tetragonal HfTiO4 (I-4m2, tetragonal) by DFT (PBEsol) (remark: doubtful) => m_e* 0.75 m_0
orthorhombic Co2CSe (Pmn2_1, orthorhombic) by AM05 => near-Fermi-level density of states (DOS, window half-width ≈ 0.2 eV) 0.705 states/eV per atom
YB2C2 (P4/mbm), (101) surface, 7.3 Å film by DFT (PBEsol) => near-Fermi-level density of states (DOS, window half-width ≈ 0.2 eV) 0.258 states/eV per atom
ZnTe (F-43m), Sb substituting for Te, 1 in 16 by DFT (LDA) (remark: doubtful) => ΔE_sub 1.36 eV
orthorhombic LaTh3Zn2 (Fmm2, orthorhombic) by DFT (PBEsol) => bulk modulus B 67 GPa
tetragonal Co2HfSi2 (I4/mmm, tetragonal) by DFT (PBE) => V/N 13.5 Å³/atom
monoclinic TiSnSe2Te2 (Pm, monoclinic) by DFT (LDA) => calculated bandgap 0.00 eV
trigonal TiAsCl (P3m1, trigonal), 2D sheet, layer count 3 by HSEsol (remark: doubtful) => conduction band minimum below the vacuum level 4.15 eV
cubic Ni2Si(110) surface (Fm-3m, cubic), slab thickness = 16.9 Å by DFT (r2SCAN) => near-Fermi-level density of states (DOS, window half-width ≈ 0.2 eV) 0.535 states/eV per atom
Mo2WS3Te3, 2D sheet by DFT (PBE) (remark: doubtful: the cell and its end members may not have kept one structure) => enthalpy of mixing from the two-dimensional end members WSTe and MoSTe of the same structure type -3.009 meV per atom
trigonal TiPtSe4 (P-3m1, trigonal), neutral selenium-site vacancy (V_Se) (site 1 of 4), 36 atoms per supercell by PBE+D3(BJ) => near-Fermi-level density of states (DOS, window half-width ≈ 0.4 eV) 0.384 states/eV per atom
rocksalt AgCl(001) surface, slab thickness = 10.9 Å by DFT (PBEsol) => specific surface energy 0.19 J/m2